the Pt-Ga compound Pt$_2$Ga$_5$ [R$\bar{3}$m] was studied in GGA-PBEsol, where its bulk modulus equals 100 GPa.

double perovskite WCdBa2O6 [Fm-3m, No. 225] was studied in GGA-PBEsol, where its bulk modulus equals 134 GPa.

the Cu-Mg compound Cu$_3$Mg [Pm$\bar{3}$m] (with the lattice vectors of Cu$_3$Ag) was studied in optB86b-vdW, where its bulk modulus equals 106 GPa.

Within MACE-MPA-0 (machine-learned potential), Ni3Pd [I4/mmm] is found to have a bulk modulus of 193 GPa.

Within MACE-MPA-0 (machine-learned potential), Cd2Be3Se5 [I-4m2] is found to have a bulk modulus of 61 GPa.

Within GGA-PBEsol, Rb$_5$RhTeO$_2$ [P4/mmm] (with the lattice vectors of Rb$_5$RhSeO$_2$) is found to have a bulk modulus of 26 GPa.

Within GGA-PBEsol, strontium hexafluorogermanate (SrGeF$_6$) [Fm$\bar{3}$m] is found to have a bulk modulus of 55 GPa.

Within PET-OMat-S (machine-learned potential), Hg$_2$PbSiAs$_4$ [I$\bar{4}$2m] is found to have a bulk modulus of 50 GPa.